Simulation summary

ZrPtIn in F-43m; DFT (PBEsol); compression modulus: 134 GPa
ordered Mg0.2Cd0.2Zn0.6Se in R3m; DFT (PBEsol); compression modulus: 57 GPa
Hf3NbCN3 in Pmmm; MACE-MPA-0 (machine-learned potential); compression modulus: 294 GPa
HfZr3W4N4 in I4mm; hybrid DFT (HSE06); compression modulus: 284 GPa
Ti3HfCN3 in P4/mmm; GFN1-xTB (tight binding); compression modulus: 223 GPa
SnSi3CGe3 in Pm; SevenNet-0 (machine-learned potential); compression modulus: 61 GPa
ordered GdNiGe0.5Si0.5 in P-6m2; DFT (r2SCAN); compression modulus: 103 GPa
ordered Cd0.75Hg0.25S0.75Se0.25 in R3m; DFT-LDA; compression modulus: 62 GPa
Ba2N2Te in C2/m; HISS; compression modulus: 42 GPa
CaAgPO4 in I-4; DFT (r2SCAN); compression modulus: 60 GPa
LiHgBiF6 in P3; DFT (PBEsol); compression modulus: 71 GPa
ordered In0.25Al0.75As0.5Sb0.25P0.25 in Pm; PET-MAD-S 1.6 (machine-learned potential); compression modulus: 62 GPa
Mg2CuAlSe4 in I-42m; PET-OMAD-S (machine-learned potential); compression modulus: 56 GPa
Sr2Pd2Ag in Immm; DFT (PBEsol); compression modulus: 63 GPa
BaSrMg4Ag6 in P6/mmm; WC; compression modulus: 53 GPa
BeInAlTe4 in I-4; DFT (r2SCAN); compression modulus: 36 GPa
Ge3N2O3 in Cmcm; MACE-MPA-0 (machine-learned potential); compression modulus: 142 GPa
Ti3Cu in Pm-3n; EAM (force field); compression modulus: 96 GPa
Au3TaSe4 in P-43m; PET-OMAD-S (machine-learned potential); compression modulus: 35 GPa
FeNi2Ge in Fm-3m; hybrid DFT (HSE06); compression modulus: 185 GPa
RbIF6 in R-3m; PET-MAD-S 1.6 (machine-learned potential); compression modulus: 18 GPa
RbSc2Cl7 in Cmmm; DFT (PBEsol); compression modulus: 40 GPa
LaIr2SiAs in I4mm; DFT (PBEsol); compression modulus: 160 GPa
LiAgB2Se4 in I-4; DFT (PBEsol); compression modulus: 71 GPa